DFT results

Compound & Symmetry & System & Functional & Remark & ²⁵Mg Fermi contact term a_iso [MHz] & Dipolar hyperfine constant b(²⁵Mg) with A∥ = a + 2b [MHz] \\
\hline
magnesia & Fm-3m, #225 & magnesium vacancy adjacent to hydrogen at an interstitial site, charge 0, spin 1/2, about C4v symmetry, nucleus: Mg with 6 O at 2.01 to 2.23 Å, 2.23 Å from the atom with the most spin & r²SCAN on HSE06 geometries & HSE06, which gave the structure, may spread the hole too far; the isotropic part lacks core polarization & 4.39 & -0.61 \\